In2 La1 Pt9 (space group R-3m) / r²SCAN / bare Drude plasma energy: 2.91 eV / minimum principal-axis bare plasma energy ħω_p,min: 2.55 eV / first (lowest) plasmon energy: 12.25 eV / −ε1/ε2 at 633 nm: 0.22 / solar absorptivity of the opaque material: 36 % / visible transmittance T_vis at a film thickness of 10 nm: 16 %
In1 Rh3 Sc2 (space group P4/mmm) / r²SCAN / bare Drude plasma energy: 2.94 eV / minimum principal-axis bare plasma energy ħω_p,min: 1.61 eV / first (lowest) plasmon energy: 12.20 eV / −ε1/ε2 at 633 nm: 0.15 / solar absorptivity of the opaque material: 45 % / visible transmittance T_vis at a film thickness of 10 nm: 37 %
Ba2 Ga1 Pd2 (space group Immm) / r²SCAN / bare Drude plasma energy: 3.31 eV / minimum principal-axis bare plasma energy ħω_p,min: 1.75 eV / first (lowest) plasmon energy: 7.71 eV / −ε1/ε2 at 633 nm: 0.12 / solar absorptivity of the opaque material: 44 % / visible transmittance T_vis at a film thickness of 10 nm: 38 %
MgNi2Zn (space group Fm-3m) / r²SCAN / bare Drude plasma energy: 6.19 eV / first (lowest) plasmon energy: 14.97 eV / −ε1/ε2 at 633 nm: 0.62 / solar absorptivity of the opaque material: 36 % / visible transmittance T_vis at a film thickness of 10 nm: 37 % / average imaginary part of the interband relative permittivity (800–2500 nm): 22